Calculated properties

According to r2SCAN+rVV10, Rb3Pr2PmS6 (C2/m) has a minimum promethium–sulfur bond distance d_min of 2.85 Å, a minimum praseodymium–sulfur bond distance d_min of 2.88 Å and a minimum rubidium–sulfur bond distance d_min of 3.32 Å.